germanium vacancy close to the Ge(001)/Al₂O₃ interface, 0.6 Å into the Ge from interface 1, the upper (001) face of Ge against Al2O3, at a site bonded to 2 Ge + 2 O by HISS (remark: one site in one model; one charge is only metastable; the defect moves or rebonds away from this site; includes a wider rearrangement of the stack; its rebonding leaves an atom further out short of a bond; not converged with the cell's size; the same calculation in HSE06 missed its lab check) => -2/-3 CTL with respect to the VBM of Ge 1.04 eV